Calculated properties

- Al/Ta co-substituted Pca2₁ HfO2 (Al on 6.25% of cation sites, Ta on 6.25% of cation sites), Hf28Al2Ta2O64 SQS supercell, one configuration, matched to the polar phase's (001) plane at +2% biaxial strain, own lowest-energy orientation: PBEsol (remark: not checked against measurements) energy relative to the monoclinic film 74.8 meV per formula unit